Simulation summary

Q: What does r²SCAN+rVV10 give for the O adatom on clean rutile SnO2(110) (0.78 adsorbates per nm²)?
A: The shortest O-Sn bond length between adsorbate and surface is 2.10 Å and the shortest interfacial O–O bond (adsorbate–surface) is 1.47 Å.